tetragonal ordered Mg0.25Zn0.75Se (I-42m, No. 121) was studied in r2SCAN, where its net moment equals 0.00 μB per atom.
Within r2SCAN+rVV10, triclinic Co2PoI5 (P1, No. 1) is found to have a net moment of 0.00 μB per atom.
Within r2SCAN, Ba2SrSb2 (P3m1) is found to have a net moment of 0.00 μB per atom.
Within r2SCAN, rhombohedral UGdN2 (R-3m, No. 166) (remark: the magnetic order is undecided) is found to have a net moment of 0.00 μB per atom.